Computed values

r²SCAN predicts that Hf6MnPt2 (Amm2) has an average Bader charge of Hf of 1.10 e, an average Bader charge of Mn of -1.97 e and an average Bader charge of Pt of -2.33 e.

r²SCAN gives monoclinic zirconium nickel silicide (Zr₂Ni₂Si) (C2/c, No. 15) an average Bader charge of Zr of 1.46 e, an average Bader charge of Ni of -1.14 e and an average Bader charge of Si of -0.64 e.

r²SCAN predicts that tetragonal Sc₂ZrZn intermetallic (P4/mmm, No. 123) has an average Bader charge of Sc of 1.24 e, an average Bader charge of Zr of -0.96 e and an average Bader charge of Zn of -1.52 e.

r²SCAN predicts that TiMn3Ga2C2 (P3m1) has an average Bader charge of Ti of 1.41 e, an average Bader charge of Mn of 0.84 e, an average Bader charge of Ga of -0.46 e and an average Bader charge of C of -1.51 e.